We ran r2SCAN meta-GGA on a (011) slab of TiW2O6 (P21/c) and found that its γ_surf is 1.54 J/m^2.